Relaxed structures from a DFT study of the gas-phase ligand exchange CuCl + GeH4 → CuH + GeH3Cl

They can include metastable forms and fragments. Learned potentials proposed many of the starting structures.

The reactants' complex (1 Cl, 1 Cu, 1 Ge and 4 H atoms, singlet), relaxed in ωB97X-D3(BJ):
7
pbc="F F F"
Cu 0.963 -0.776 -0.841
Cl 1.472 -2.505 -1.905
Ge -0.556 0.625 0.567
H -0.194 0.957 2.011
H -1.309 1.751 -0.133
H 0.907 0.664 -0.152
H -1.284 -0.717 0.452
